bare rutile TiO2(110), ordered monolayer of the thiol C8H18S (R-SH → RS* + H*, R = octyl, H* on a surface anion); optB88-vdW on rev-vdW-DF2 geometries (remark: not checked against measurements; sensitive to the slab's thickness; a small difference, which magnifies errors; at one density or more, not every molecule is bonded to the surface; at one density or more, protons moved, so the layer isn't quite the equation's product); reaction energy per added molecule (on going from 3.49 to 5.23 per nm², negative if favourable) -1.1 eV
bare Ru(0001) substrate, ordered monolayer of the phosphonic acid C10H6F17O3P (R-PO(OH)2 → RPO3* + H2, R = 1H,1H,2H,2H-perfluorodecyl); r²SCAN+rVV10 on rev-vdW-DF2 geometries (remark: not checked against measurements; a small difference, which magnifies errors); reaction energy per added molecule (on going from 2.27 to 2.65 per nm², negative if favourable) -4.3 eV; reaction energy per added molecule (on going from 2.65 to 3.17 per nm², negative if favourable) -3.5 eV
bare Ta(110), ordered monolayer of the thiol C2H6S (R-SH → RS* + ½ H2, R = ethyl); BEEF-vdW on rev-vdW-DF2 geometries (remark: not checked against measurements; a small difference, which magnifies errors); reaction energy per added molecule (on going from 3.72 to 4.35 per nm², negative if favourable) -2.0 eV; reaction energy per added molecule (on going from 4.35 to 5.21 per nm², negative if favourable) -1.4 eV
clean copper (111) surface, inhibitor layer of acetone (bound by acetone → C3H5O* + ½ H2), 1.48 nm² supercell; optB88-vdW//r²SCAN+rVV10 (remark: r2SCAN+rVV10 missed its lab check on layers' densities and losses); reaction energy per added molecule (from 0 to 0.7 per nm²) 0.10 eV; reaction energy per added molecule (from 0.7 to 1.3 per nm²) 0.05 eV; reaction energy per added molecule (from 1.3 to 2 per nm²) 0.09 eV; reaction energy per added molecule (from 2 to 2.7 per nm²) -0.04 eV; reaction energy per added molecule (from 2.7 to 3.4 per nm²) -0.15 eV; reaction energy per added molecule (from 3.4 to 4 per nm²) 0.08 eV
bare Co(0001) substrate, ordered monolayer of the amine C4H11N (R-NH2 → RNH2*, R = butyl); rev-vdW-DF2 (remark: not checked against measurements; a small difference, which magnifies errors); reaction energy per added molecule (on going from 3.81 to 4.76 per nm², negative if favourable) -0.9 eV; reaction energy per added molecule (on going from 4.76 to 5.44 per nm², negative if favourable) -0.4 eV
bare W(110), inhibitor layer of pinacolborane (bound by HBpin → BC6H12O2* + ½ H2), 1.48 nm² cell; r²SCAN+rVV10 (remark: this method missed its lab check on layers' densities and losses; this form may be reached only by further steps); reaction energy per added molecule (from 0 to 0.7 per nm²) -2.27 eV; reaction energy per added molecule (from 0.7 to 1.3 per nm²) -2.36 eV; reaction energy per added molecule (from 1.3 to 2 per nm²) -2.13 eV; reaction energy per added molecule (from 2 to 2.7 per nm²) -1.11 eV
amorphous HfO2 with 6.7 OH per nm², inhibitor layer of 2,2,6,6-tetramethyl-3,5-heptanedione (enol) (bound by Hthd + OH* → C11H19O2* + H2O), 1.19 nm² cell; r²SCAN+rVV10 (remark: this method missed its lab check on layers' densities and losses; one patch of a glass that a learned potential made); reaction energy per added molecule (from 0 to 0.8 per nm²) -0.89 eV; reaction energy per added molecule (from 0.8 to 1.7 per nm²) -0.82 eV; reaction energy per added molecule (from 1.7 to 2.5 per nm²) 2.05 eV
a-Si3N4 surface bearing 4.3 NH2 groups and 4.3 NH groups per nm², inhibitor layer of pyrrole (bound by pyrrole → C4H4N* + H*, opening a bond of the surface), 1.16 nm² supercell; rev-vdW-DF2//r²SCAN+rVV10 (remark: r2SCAN+rVV10 missed its lab check on layers' densities and losses; one more molecule would fit; one patch of a glass that a learned potential made; sensitive to the site; the slab has a lower form; this layer may not form); reaction energy per added molecule (from 0.9 to 1.7 per nm²) -0.98 eV; reaction energy per added molecule (from 1.7 to 2.6 per nm²) 0.01 eV
unmodified WO3(001) in the monoclinic phase, ordered monolayer of the sulfonic acid C6H6O3S (R-SO3H → RSO3* + H*, R = phenyl, H* on a surface anion); BEEF-vdW on rev-vdW-DF2 geometries (remark: not checked against measurements; a small difference, which magnifies errors; at one density or more, protons moved, so the layer isn't quite the equation's product); reaction energy per added molecule (on going from 1.84 to 3.69 per nm², negative if favourable) -0.9 eV
clean α-Al2O3(0001) surface, ordered monolayer of the carboxylic acid C12H24O3 (R-COOH → RCOO* + H*, R = 11-hydroxyundecyl, H* on a surface anion); BEEF-vdW on rev-vdW-DF2 geometries (remark: not checked against measurements; a small difference, which magnifies errors); reaction energy per added molecule (on going from 2.56 to 3.41 per nm², negative if favourable) -3.1 eV; reaction energy per added molecule (on going from 3.41 to 5.11 per nm², negative if favourable) -1.7 eV
Cu2O(100) with 5.6 bridging OH/nm² (model of native copper oxide), inhibitor layer of butanethiol (bound by BuSH + OH* → C4H9S* + H2O), 1.43 nm² supercell; HSE06-D3(BJ)//r²SCAN+rVV10 (remark: r2SCAN+rVV10 missed its lab check on layers' densities and losses); reaction energy per added molecule (from 4.2 to 4.9 per nm²) -1.52 eV; reaction energy per added molecule (from 4.9 to 5.6 per nm²) -1.59 eV
clean platinum (111) surface, inhibitor layer of acetylacetone (enol) (bound by Hacac → C5H7O2* + ½ H2), 1.67 nm² supercell; rev-vdW-DF2//r²SCAN+rVV10 (remark: r2SCAN+rVV10 missed its lab check on layers' densities and losses; the first product reacted further); reaction energy per added molecule (from 0 to 0.6 per nm²) -1.03 eV; reaction energy per added molecule (from 0.6 to 1.2 per nm²) -1.00 eV; reaction energy per added molecule (from 1.2 to 1.8 per nm²) -0.92 eV; reaction energy per added molecule (from 1.8 to 2.4 per nm²) -0.68 eV; reaction energy per added molecule (from 2.4 to 3 per nm²) -0.10 eV
bare wurtzite ZnO(10-10), ordered monolayer of the thiol C12H26S (R-SH → RS* + H*, R = dodecyl, H* on a surface anion); r²SCAN+rVV10 on rev-vdW-DF2 geometries (remark: not checked against measurements; a small difference, which magnifies errors); reaction energy per added molecule (on going from 2.98 to 3.98 per nm², negative if favourable) -2.6 eV; reaction energy per added molecule (on going from 3.98 to 4.47 per nm², negative if favourable) -2.6 eV
bare Ag(111) substrate, ordered monolayer of the thiol C12H10S (R-SH → RS* + ½ H2, R = biphenyl-4-yl); r²SCAN+rVV10 on rev-vdW-DF2 geometries (remark: not checked against measurements; without the metal adatoms that real thiolates bind; a small difference, which magnifies errors); reaction energy per added molecule (on going from 3.47 to 3.97 per nm², negative if favourable) -1.1 eV; reaction energy per added molecule (on going from 3.97 to 4.63 per nm², negative if favourable) -1.5 eV
SiOCH model surface of methylated a-SiO2 (2.8 Si-CH3/nm², 1.4 OH/nm²), inhibitor layer of benzoic acid (bound by PhCOOH + OH* → C7H5O2* + H2O), 1.45 nm² supercell; ωB97M-V//r²SCAN+rVV10 (remark: r2SCAN+rVV10 missed its lab check on layers' densities and losses; another form might fill its gaps; one patch of a glass that a learned potential made; the slab may have a lower form; this layer may not form); reaction energy per added molecule (from 0 to 0.7 per nm²) -0.17 eV; reaction energy per added molecule (from 0.7 to 1.4 per nm²) 0.89 eV
bare (100) face of TiN, inhibitor layer of (diethylamino)trimethylsilane (bound by SiMe3(NEt2) → SiC7H18N* + ½ H2), 1.78 nm² supercell; optB88-vdW//r²SCAN+rVV10 (remark: r2SCAN+rVV10 missed its lab check on layers' densities and losses; this layer may not form); reaction energy per added molecule (from 0 to 0.6 per nm²) -0.64 eV; reaction energy per added molecule (from 0.6 to 1.1 per nm²) -0.65 eV; reaction energy per added molecule (from 1.1 to 1.7 per nm²) -0.90 eV; reaction energy per added molecule (from 1.7 to 2.2 per nm²) -0.23 eV
bare rutile SnO2(110), ordered monolayer of the thiol C8H18S (R-SH → RS* + H*, R = octyl, H* on a surface anion); BEEF-vdW on rev-vdW-DF2 geometries (remark: not checked against measurements; sensitive to the slab's thickness; a small difference, which magnifies errors; at one density or more, the slab's gap closes, so charge may pass between its sides); reaction energy per added molecule (on going from 3.11 to 4.66 per nm², negative if favourable) -0.2 eV
Si0.5Ge0.5(100)-(2×1), with one H on each dimer atom, inhibitor layer of aniline (bound by aniline → C6H6N* + H*, opening a bond of the surface), 1.22 nm² cell; HSE06-D3(BJ)//r²SCAN+rVV10 (remark: r2SCAN+rVV10 missed its lab check on layers' densities and losses; this layer may not form); reaction energy per added molecule (from 0 to 0.8 per nm²) -0.58 eV; reaction energy per added molecule (from 0.8 to 1.6 per nm²) -0.87 eV; reaction energy per added molecule (from 1.6 to 2.4 per nm²) -0.46 eV; reaction energy per added molecule (from 2.4 to 3.3 per nm²) -0.51 eV
bare Ir(111), inhibitor layer of aniline (bound by aniline → aniline*), 1.59 nm² cell; r²SCAN+rVV10 (remark: this method missed its lab check on layers' densities and losses); reaction energy per added molecule (from 0 to 0.6 per nm²) -2.99 eV
unmodified ZrO2(-111) in the monoclinic phase, ordered monolayer of the amine C18H39N (R-NH2 → RNH2*, R = octadecyl); rev-vdW-DF2 (remark: not checked against measurements; a small difference, which magnifies errors); reaction energy per added molecule (on going from 2.25 to 4.51 per nm², negative if favourable) -2.0 eV
Si(100)-(2×1) with H-Si-Si-H surface dimers (one H per dimer atom), inhibitor layer of ethanol (bound by EtOH → C2H5O* + H*, opening a bond of the surface), 1.18 nm² supercell; optB88-vdW//r²SCAN+rVV10 (remark: r2SCAN+rVV10 missed its lab check on layers' densities and losses; this layer may not form); reaction energy per added molecule (from 0 to 0.8 per nm²) -1.09 eV; reaction energy per added molecule (from 0.8 to 1.7 per nm²) -1.23 eV; reaction energy per added molecule (from 1.7 to 2.5 per nm²) -0.63 eV; reaction energy per added molecule (from 2.5 to 3.4 per nm²) -0.66 eV
clean molybdenum (110) surface, inhibitor layer of ethanethiol (bound by EtSH → C2H5S* + ½ H2), 1.54 nm² supercell; RPBE//r²SCAN+rVV10 (remark: r2SCAN+rVV10 missed its lab check on layers' densities and losses); reaction energy per added molecule (from 0 to 0.7 per nm²) -1.88 eV; reaction energy per added molecule (from 0.7 to 1.3 per nm²) -1.78 eV; reaction energy per added molecule (from 1.3 to 2.6 per nm²) -1.74 eV; reaction energy per added molecule (from 2.6 to 3.3 per nm²) -1.37 eV; reaction energy per added molecule (from 3.3 to 4.6 per nm²) -1.22 eV; reaction energy per added molecule (from 4.6 to 5.2 per nm²) -0.88 eV
amorphous MoO3 slab with a surface OH density of 4.1 per nm², modeling the native oxide on molybdenum, inhibitor layer of trimethoxy(propyl)silane (bound by Si(nPr)(OMe)3 → SiC5H13O2* + CH3O*), 1.46 nm² supercell; rev-vdW-DF2//r²SCAN+rVV10 (remark: r2SCAN+rVV10 missed its lab check on layers' densities and losses; not fully relaxed; one patch of a glass that a learned potential made; the reference surface relaxed to a lower form); reaction energy per added molecule (from 0.7 to 1.4 per nm²) -1.03 eV; reaction energy per added molecule (from 1.4 to 2 per nm²) -0.03 eV